ordered CdSe0.25S0.75 [No. 31]
functional: r2SCAN with spin–orbit coupling
energy separation between the VBM and the split-off band: 0.13 eV
valence-band spin splitting Δ_v: 0.00 meV
CB spin splitting: 0.00 meV

cesium barium rhodium hydride CsBaRhH6 [No. 216]
functional: r2SCAN with spin–orbit coupling
energy separation between the VBM and the split-off band: 0.17 eV
valence-band spin splitting Δ_v: 0.00 meV
CB spin splitting: 0.00 meV